YAu2Cd in No. 225 / rev-vdW-DF2 / computed energy band gap 0.00 eV
RbKO in No. 131 / r²SCAN / computed direct gap Eg,dir 1.967 eV
BaSiO3 in R-3m, -3% uniaxial strain along [1-100] / GGA-PBEsol / strain energy 8.209 meV per atom / uniaxial stress (tension positive) -7.620 GPa
AgN2Te in P-1 / rVV10 / computed energy band gap 0.55 eV
Hf3Pt2 in No. 12 / HSE / computed energy band gap 0.00 eV
SnSe2 in I-42d, -4.5% uniaxial strain along [110], other dimensions held / GGA-PBEsol (remark: doubtful: it relaxed to a cell whose proportions differ from the given one's by over 8%) / lowest zone-centre optic mode frequency (negative when imaginary) 24.63 1/cm
Zr6Cr3CuIr2 in No. 65 / HSE (remark: doubtful) / atomic volume 18.1 A^3/atom
IrNi2ZnB in No. 123 / optB86b-vdW / atomic volume 11.8 A^3/atom
zincblende InP in No. 216, applied [110]–[001] shear of +1.2% / r²SCAN / lowest zone-centre optic mode frequency (negative when imaginary) 294.8 1/cm / orientation-averaged phonon thermal conductivity at 300 K 72.32 W/mK / direction-averaged lattice contribution to the thermal conductivity at 300 K with every element isotopically pure 73.08 W/mK; vs observed: unstrained InP (F-43m): thermal conductivity 66.9 W/(m K) (298 K)
BeCd3S4 in No. 121 / HSE (remark: doubtful: it includes the strain energy of another functional's geometry) / formation energy from the elements -0.82 eV/atom
TiNb5N6 in R32 / LDA (remark: doubtful: it includes the strain energy of another functional's geometry) / formation energy from the elements -1.61 eV/atom
TiNH in F-43m / GGA-PBEsol / atomic volume 8.3 A^3/atom